Calculated properties

We ran HSE06 + transition-state theory with a kT/h prefactor on regular Si-O bonding site near the all-amorphous interface of ZrO₂ on SiO₂ (1.4 Å into the amorphous SiO2 from interface 1, total charge 0, reaction: Si-O + H2 → Si-H + H-O) (remark: one path at one site in one model; the products have a lower arrangement; not checked against measurements) and found that its base-10 logarithm of the reverse rate constant (s⁻¹) including zero-point energy at 125 °C is 0.9 and its base-10 logarithm of the reverse rate constant (s⁻¹) including zero-point energy at 400 °C is 6.0.
When a regular Zn-O bond near the interface of amorphous HfO2 on amorphous InGa3Zn2O8 (0.2 Å into the amorphous InGa3Zn2O8 from interface 2, total charge 0, reaction: Zn-O + H2 → Zn-H + H-O) is calculated with HSE06 + transition-state theory with a kT/h prefactor (remark: one path at one site in one model; not checked against measurements), the base-10 logarithm of the reverse rate constant (s⁻¹) including zero-point energy at 125 °C is 4.0 and the base-10 logarithm of the reverse rate constant (s⁻¹) including zero-point energy at 400 °C is 7.9.
When a Ge dangling bond (backed by two Si and one Ge) near the interface of SiO2 on relaxed Si0.75Ge0.25(001) (1.4 Å into the Si0.75Ge0.25 from interface 1, total charge 0, reaction: Ge• + H2 → Ge-H + H) is calculated with HSE06 + transition-state theory with a kT/h prefactor (remark: one path at one site in one model; the released atom ends up bonded, not free; an end point may not be fully relaxed; this method missed its lab check), the base-10 logarithm of the reverse rate constant (s⁻¹) including zero-point energy at 125 °C is 3.7 and the base-10 logarithm of the reverse rate constant (s⁻¹) including zero-point energy at 400 °C is 7.7.
We ran RPBE + transition-state theory with a kT/h prefactor on an O vacancy near the interface of amorphous HfO2 on amorphous Al2O3 (0.9 Å into the amorphous Al2O3 from interface 1, total charge 0, reaction: the O vacancy + H2 → 2 H on its cations) (remark: one path at one site in one model; the products have a lower arrangement; not checked against measurements) and found that its base-10 logarithm of the reverse rate constant (s⁻¹) including zero-point energy at 125 °C is 1.0 and its base-10 logarithm of the reverse rate constant (s⁻¹) including zero-point energy at 400 °C is 6.1.
We ran HISS + transition-state theory with a kT/h prefactor on a-HfO₂/a-InGaZnO₄ interface with a nearby oxygen vacancy (0.0 Å into the amorphous HfO2 from interface 1, total charge +2, reaction: H in the O vacancy + H on a nearby anion → the vacancy + H2) (remark: one path at one site in one model; may include a change elsewhere in the stack; the products have a lower arrangement; not checked against measurements) and found that its base-10 logarithm of the reverse rate constant (s⁻¹) including zero-point energy at 125 °C is 4.2 and its base-10 logarithm of the reverse rate constant (s⁻¹) including zero-point energy at 400 °C is 8.0.
We ran r²SCAN + transition-state theory with a kT/h prefactor on regular O site near the interface between amorphous In₂O₃ and amorphous HfO₂ on top of it (6.5 Å into the amorphous In2O3 from interface 1, total charge +1, reaction: O-H → H on another O, sought towards the channel's middle) (remark: one path at one site in one model; may include a change elsewhere in the stack; the products have a lower arrangement; not checked against measurements) and found that its base-10 logarithm of the reverse rate constant (s⁻¹) including zero-point energy at 125 °C is 10.8 and its base-10 logarithm of the reverse rate constant (s⁻¹) including zero-point energy at 400 °C is 11.9.
We ran HSE06 + transition-state theory with a kT/h prefactor on an O vacancy near the HfO₂/SiO₂/Si₀.₇₅Ge₀.₂₅(001) interface (Si₀.₇₅Ge₀.₂₅ strained to Si) (1.2 Å into the amorphous SiO2 from interface 1, the upper (001) face of Si0.75Ge0.25 against SiO2, total charge +1, reaction: among the atoms of Si-H-Si, a step that breaks Si-H and forms O-H) (remark: one path at one site in one model; a more direct path may be much lower; the products have a lower arrangement; not checked against measurements) and found that its base-10 logarithm of the reverse rate constant (s⁻¹) including zero-point energy at 125 °C is -0.2 and its base-10 logarithm of the reverse rate constant (s⁻¹) including zero-point energy at 400 °C is 5.4.
When an N dangling bond (backed by two Ga and one Al) near the interface of SiO2 on the polar faces of Al0.25Ga0.75N (0.8 Å into the Al0.25Ga0.75N from interface 2, the N face, (000-1), of Al0.25Ga0.75N against SiO2, total charge 0, reaction: N• + H2 → N-H + H) is calculated with r²SCAN+rVV10 + transition-state theory with a kT/h prefactor (remark: one path at one site in one model; not checked against measurements), the base-10 logarithm of the reverse rate constant (s⁻¹) including zero-point energy at 125 °C is 4.5 and the base-10 logarithm of the reverse rate constant (s⁻¹) including zero-point energy at 400 °C is 8.2.